DFT results

γ′-Ni₃Ti by the RPA on formation and cohesion (on PBEsol's orbitals) (remark: from hcp Ti) -> random-phase-approximation (RPA) formation energy -0.43 eV per atom [expt.: Ni3Ti (P63/mmc): formation enthalpy -140.16 kJ/mol (298 K)]
Al₂TiSi (I4/mmm) by the RPA on formation and cohesion (on PBEsol's orbitals) (remark: from hcp Ti) -> random-phase-approximation (RPA) formation energy -0.37 eV per atom
ZrYLiO₄ (P2/c) by the RPA on formation and cohesion (on PBEsol's orbitals) (remark: from hcp Zr) -> random-phase-approximation (RPA) formation energy -3.38 eV per atom
Pt2ZrAl (P63/mmc) by the RPA on formation and cohesion (on PBEsol's orbitals) (remark: from hcp Zr) -> random-phase-approximation (RPA) formation energy -1.17 eV per atom